{"compound": "reactant adduct in the vapor-phase ligand-exchange step TaH2Cl3 + BH3 → TaH3Cl2 + BH2Cl", "system": "in the singlet electronic state", "method": "ωB97X-D3(BJ)", "Ta-Cl distance (bond that the reaction breaks) [Å]": 2.29, "Ta-Cl Mayer bond order (bond that the reaction breaks)": 1.18, "B-H distance (bond that the reaction breaks) [Å]": 1.27, "B-H Mayer bond order (bond that the reaction breaks)": 0.60, "Ta-H distance (bond that the reaction forms) [Å]": 1.99, "Ta-H Mayer bond order (bond that the reaction forms)": 0.34}